Simulation summary

- ordered YGa2Sc0.5Al0.5N4 (P3m1): PBE (remark: doubtful: it includes the strain energy of another functional's geometry) E_mix (ref. YGa2AlN4 and YGa2ScN4, both P3m1) 5.709 meV per atom